Q: What does r2SCAN with hybrid band edges give for amorphous Be0.9Ti0.1O1.1 on Ge (remark: a learned potential made the glass; this method failed its lab check)?
A: The electron barrier height is 2.776 eV and the hole barrier height is 3.285 eV.

Task: estimate the r2SCAN+rVV10 with HSE06 band edges result for a cubic GaN (110)/Nowotny–Juza LiZnP (110) stack.
Answer: barrier height for holes going from the film to the substrate -1.75 eV and barrier height for electrons going from the substrate to the film -0.60 eV